[scalar-relativistic r2SCAN] an isolated pair of neutral N and Ba atoms, lowest electronic state found, the interaction energy over the bare nuclei's repulsion (remark: not checked against measurements): Coulomb screening function at an internuclear distance of 1.1 Å = 0.00736, Coulomb screening function at an internuclear distance of 1.2 Å = 0.00450, Coulomb screening function at an internuclear distance of 1.3 Å = 0.00255, Coulomb screening function at an internuclear distance of 1.4 Å = 0.00124, Coulomb screening function at an internuclear distance of 1.5 Å = 0.000366, Coulomb screening function at an internuclear distance of 1.6 Å = -0.000218
[DFT-r2SCAN] amorphous Ga2O3, Ga atom (bonded to 5 O at 1.86 to 1.99 Å), quenched sample no. 3, free of defects (remark: such values missed their lab check; a learned potential made the glass; the sign means little, as η is near 1): ⁷¹Ga quadrupolar coupling constant C_Q = 10.4 MHz, η_Q = 0.99
[ωB97M-V//ωB97X-D3(BJ)] gas-phase EI fragmentation C3F6 + e⁻ → [CF2CFCF2]⁺ + F + 2e⁻, parent molecule: hexafluoropropene: thermodynamic threshold energy at 0 K = 12.78 eV
[LAK + Boltzmann transport with a constant mean free path] L12 LaPd3, DFT-r2SCAN optimised crystal structure (remark: the same calculation in r2SCAN missed its lab check): 295 K Hall concentration (unsigned, from the mean Hall coefficient) = 5.06 ×10²² cm⁻³, μ_H/λ at 295 K (mean free path λ in nm) = 0.652 cm2/V·s
[RPBE] face-centered cubic metallic rhodium (remark: not checked against measurements): Sharvin conductance per unit area through the (001) plane = 2.32 ×10¹⁵ S/m², Sharvin conductance per unit area through the (110) plane = 2.26 ×10¹⁵ S/m², Sharvin conductance per unit area through the (111) plane = 2.16 ×10¹⁵ S/m², ballistic conductance per area, mean over all planes = 2.26 ×10¹⁵ S/m²
[rev-vdW-DF2] Ti(NH3)I3(ads) → TiI3(ads) + NH3(ads) on mixed-terminated (N/Ti) TiN(100) (remark: the saddle has no imaginary mode on a rigid slab): Ti-N bond length in the transition state (breaking bond) = 3.58 Å, net adsorbate charge at the transition state from Bader analysis = -0.41 e, ZPE correction to E_a,fwd = 0.00 eV
[DD-r2SCAN] diamond cubic Si (Fd-3m), Sn on Si's site next to interstitial Si, net spin 1 μB at charge +1 and 0 μB at charge 0, in a metastable form at charge +1 (remark: one charge is never the lowest (negative U); it has rearranged away from the named sites; the pair isn't bound at some charges; such values missed their lab check): E_em^vert (e⁻ capture, initial q = +1) = 0.26 eV, vertical absorption energy for exciting an electron from the defect at charge 0 to the conduction band = 1.00 eV, E_em for hole capture at q = 0 (vertical, if radiative) = 0.15 eV, E_abs for hole photoemission to the valence band from q = +1 (vertical) = 0.89 eV
[HSE06 (partly with r2SCAN force constants) + T-matrix and Boltzmann transport] wurtzite aluminium nitride, iron interstitial, defect conc. 1E20/cm³, zero charge, 2 unpaired e⁻ (remark: the same calculation in r2SCAN missed its lab check; leaves out scattering by the defect's spin or reorientation): mean defect scattering rate of 2 THz phonons = 1.0 ns⁻¹, mean defect scattering rate of 3 THz phonons = 9.8 ns⁻¹, mean defect scattering rate of 4 THz phonons = 170 ns⁻¹, mean defect scattering rate of 6 THz phonons = 160 ns⁻¹, mean defect scattering rate of 8 THz phonons = 120 ns⁻¹, mean defect scattering rate of 12 THz phonons = 94 ns⁻¹
[LAK on r2SCAN geometries] a-InGaZnO (In:Ga:Zn = 4:2:3), O atom (bonded to 2 In, 1 Ga and 1 Zn at 1.89 to 2.32 Å), quenched sample no. 3, free of defects (remark: such values missed their lab check; a learned potential made the glass; the sign means little, as η is near 1): ¹⁷O quadrupolar coupling constant C_Q = -2.11 MHz
[RPBE//rev-vdW-DF2] SiN* on the Si-terminated RhSi(011) surface (MnP structure type, axes b < a < c) (remark: the same calculation in rev-vdW-DF2 missed its lab check): formation energy relative to NH3(g), SiH4(g) and H2(g) = 0.80 eV
[DFT-PBEsol] moly disilicide (MoSi2), [1-11] step on the (110) surface, C11b structure, unreconstructed, one layer high, from the vicinal (3 2 -1) surface with terraces 9.8 Å wide, second lowest-energy edge termination in PBEsol at midway chemical potentials, whose least coordinated atom is Si with 5 neighbours, with 1 more Si atom per period than the crystal and its terraces would have, mean over the Si atoms with 8 neighbours within 3.13 Å: displacement u_⊥ from the bulk lattice site (normal to the vicinal plane, positive outwards) = -0.04 Å, mean signed deviation of bond lengths from their bulk values = -0.4 %
[RPBE on r2SCAN geometries] zirconium (Zr) (P6_3/mmc), aluminum at a substitutional site (remark: not checked against measurements): dissolution energy of Al, referenced to bulk Al = -0.79 eV
[DFT-PBEsol] rutile TiO2 with 2 Sc for Ti and 2 Ta for Ti in 8 formula units, lowest arrangement found, stress-free, space group Ima2 (remark: not checked against measurements): theoretical band gap E_g = 2.20 eV
[r2SCAN with HSE06 band edges] alpha-trisilicon tetranitride, titanium interstitial (remark: a lower state may be missing): ZPL energy for hole capture by the +1 charge state = 3.67 eV, relaxation energy for hole capture in charge state +1 = 0.63 eV, mean phonon energy of the q → q + 1 hole-capture transition with q = +1 = 85 meV, S (Huang–Rhys, lower bound) for h⁺ capture at q = +1 = 7.4, classical barrier for nonradiative hole capture in charge state +1 = 3.70 eV, PL band width W(300 K) for hole capture by the +1 state = 0.56 eV
[r2SCAN+rVV10] monoclinic (P21/c) Hf0.5Zr0.5O2 with Ga on 3.12% of the cation sites, Sc on 3.12% of the cation sites and compensating vacancies on 1.56% of the O sites, stress-free, one quasi-random Hf15Zr15GaScO63 cell: lattice parameter β of the monoclinic cell = 99.4 deg, cell volume per cation = 34.50 Å^3
[CCSD(T)//ωB97X-D3(BJ)] gas-phase dissociative electron attachment e⁻ + Mg(tBu)Cl → MgCl⁻ + tBu (remark: not checked against measurements): thermodynamic threshold energy at 0 K = 0.56 eV